{"compound": "ZnIn5Te8", "space_group": "C2", "system": "neutral vacant indium site (site 2 of 4), cell size N_atoms = 28", "method": "r2SCAN", "electronic density of states near the Fermi level (within about 0.4 eV) [states/eV per atom]": 0.285}
{"compound": "Ta2W", "space_group": "P-3m1", "system": "(10-11) surface, 9.2 Å film", "method": "PET-OMat-S (machine-learned potential)", "surface energy per unit area [J/m²]": 3.11}
{"compound": "Sc6Ru5Fe", "space_group": "Immm", "system": "neutral iron antisite on the ruthenium site (site 3 of 3), cell size N_atoms = 24", "method": "LDA", "electronic density of states near the Fermi level (within about 0.4 eV) [states/eV per atom]": 1.029, "spin polarisation in the vicinity of the Fermi level [%]": -41.68, "M_tot per cell [Bohr magnetons]": 5.077, "largest atomic spin magnetic moment [Bohr magnetons]": 1.621}
{"compound": "KNaTiF6", "space_group": "P312", "system": "neutral copper interstitial defect, cell size N_atoms = 27", "method": "LDA", "M_tot per cell [Bohr magnetons]": 1, "largest atomic spin magnetic moment [Bohr magnetons]": 0.377}
{"compound": "V3Mo4", "space_group": "R-3", "method": "PBEsol", "electronic density of states near the Fermi level (within about 0.4 eV) [states/eV per atom]": 0.725}
{"compound": "Ca2Ni3CuSi2", "space_group": "P3m1", "system": "neutral silicon antisite on the copper site, cell size N_atoms = 32", "method": "HSE06", "electronic density of states near the Fermi level (within about 0.4 eV) [states/eV per atom]": 0.344}
{"compound": "V2Sn", "space_group": "I4/mmm", "system": "(110) surface, t_film = 4.6 Å", "method": "PBEsol", "electronic density of states near the Fermi level (within about 0.2 eV) [states/eV per atom]": 1.721}
{"compound": "Mg9In2Al", "space_group": "P4/mmm", "system": "neutral Al-on-In antisite, 48-atom cell", "method": "r2SCAN", "average outward displacement of the defect's nearest neighbors [Å]": -0.042, "largest displacement magnitude among host-lattice atoms [Å]": 0.043}
{"compound": "Ba6Ag5Ga", "space_group": "C2/m", "system": "neutral vacant silver site (site 1 of 3), 24 atoms per supercell, pure elements as reference", "method": "rev-vdW-DF2", "remark": "doubtful: it includes the strain energy of another functional's geometry", "ΔE_f [eV]": 0.62}
{"compound": "Cu2CdHg3Ga2Se8", "space_group": "C2", "method": "PET-OMat-S (machine-learned potential)", "bulk modulus B_0 [GPa]": 50}
{"compound": "ZrPd7As2", "space_group": "I4/mmm", "system": "tungsten dopant on a zirconium site, 1 out of 5", "method": "MACE-MPA-0 (machine-learned potential)", "ΔE_sub [eV]": 3.51}
{"compound": "SbSeCl", "space_group": "P3m1", "system": "2D sheet, 1 layer thick", "method": "rVV10", "cleavage energy [J/m²]": 0.34}
{"compound": "Hf5Sb3", "space_group": "Fmmm", "system": "neutral vacant hafnium site (11-fold site), cell size N_atoms = 32", "method": "rev-vdW-DF2", "electronic density of states near the Fermi level (within about 0.4 eV) [states/eV per atom]": 0.573}
{"compound": "Mg2Cr2O7", "space_group": "C2/m", "method": "HSEsol", "remark": "doubtful", "harmonic average of the effective mass of holes over crystal directions [m_e]": 2.517}
{"compound": "VSnS4", "space_group": "Pmn2_1", "system": "2D sheet, 1 layer thick", "method": "r2SCAN+D3(BJ)", "remark": "doubtful", "conduction band minimum below the vacuum level [eV]": 6.16}
{"compound": "Fe4PdPtB4", "space_group": "P4/m", "method": "PBEsol", "electronic density of states near the Fermi level (within about 0.4 eV) [states/eV per atom]": 0.723, "spin polarisation in the vicinity of the Fermi level [%]": -27.93, "G_Hill [GPa]": 96.30, "E_Hill [GPa]": 256.8, "highest zone-center phonon frequency of the computed cell [cm-1]": 687.9, "largest atomic spin magnetic moment [Bohr magnetons]": 1.833}
{"compound": "Ti2TaMo6", "space_group": "C2/m", "system": "(010) surface, t_film = 13.2 Å", "method": "r2SCAN", "E_vac − E_F [eV]": 4.71}
{"compound": "SrNiF4", "system": "slab model of the (010) surface, thickness t ≈ 7 Å (ordered-cell indices)", "method": "vdW-DF-cx", "remark": "not the ground state", "calculated VBM–CBM gap [eV]": 0.85}
{"compound": "ordered In0.5Al0.5N", "space_group": "P3m1", "system": "biaxially strained by -0.75% in the ordered crystal's own (0001) plane", "method": "PBEsol", "a-axis lattice constant [Å]": 3.287, "lattice constant c [Å]": 10.91}
{"compound": "CrP2", "system": "slab model of the (100) surface, slab thickness of about 7 Å", "method": "PBEsol+SOC", "E_vac − E_F [eV]": 4.70}
{"compound": "V2Al3", "system": "slab model of the (100) surface, ~9 Å thick ({310} of the parent cubic lattice), outermost Al replaced by Ga", "method": "MS0", "E_vac − E_F [eV]": 3.90}
{"compound": "Zr4Ru7Si6", "space_group": "Im-3m", "system": "titanium dopant on a zirconium site, 1 out of 8", "method": "HSE06", "electronic density of states near the Fermi level (within about 0.4 eV) [states/eV per atom]": 0.315}
{"compound": "ZrS", "space_group": "P4/nmm", "system": "(100) surface, t_film = 5.4 Å", "method": "HSE03", "remark": "doubtful: the cell's symmetry or starting geometry may have kept it from a lower structure", "E_vac − E_F [eV]": 3.51}
{"compound": "LaAg3In2", "space_group": "P6_3/mmc", "system": "(10-10) surface, t_film = 8.3 Å", "method": "vdW-DF3-opt1", "remark": "doubtful", "electronic density of states near the Fermi level (within about 0.2 eV) [states/eV per atom]": 0.519}
{"compound": "Mn2PtNi9", "space_group": "P-3m1", "method": "SevenNet-0 (machine-learned potential)", "frequency of the lowest Γ-point optical mode (negative values denote imaginary frequencies) [cm-1]": 83.36}
{"compound": "Mo3Zn2N", "space_group": "P4_132", "system": "phosphorus dopant on a nitrogen site, 1 out of 4", "method": "LDA+U", "calculated HOMO-LUMO energy gap ΔE_HL [eV]": 0.000}
{"compound": "TiSnS2Se2", "space_group": "Cm", "system": "neutral vacant tin site (next to 4 S and 2 Se), cell size N_atoms = 36", "method": "PBEsol", "electronic density of states near the Fermi level (within about 0.4 eV) [states/eV per atom]": 0.296}
{"compound": "MgScPd4Sn2", "space_group": "R-3m", "system": "(11-20) surface, t_film = 4.6 Å", "method": "r2SCAN", "E_vac − E_F [eV]": 3.98}
{"compound": "Ni3AgSn2Sb", "space_group": "Cm", "method": "MACE-MPA-0 (machine-learned potential)", "remark": "without LO-TO splitting", "highest optical phonon frequency at Γ [cm-1]": 220}
{"compound": "WReS4", "system": "2D sheet", "method": "HISS+SOC", "remark": "doubtful", "calculated largest energy gap near the Fermi level [eV]": 0.750}
{"compound": "CoCl3", "space_group": "C2/m", "system": "2D sheet, 2-layer stack", "method": "HSE06", "calculated VBM–CBM gap [eV]": 3.46}
{"compound": "TaSn2S2Se4", "space_group": "P3m1", "system": "N substituting for S (next to 3 Ta), 1 in 8", "method": "mBEEF", "electronic density of states near the Fermi level (within about 0.4 eV) [states/eV per atom]": 0.236}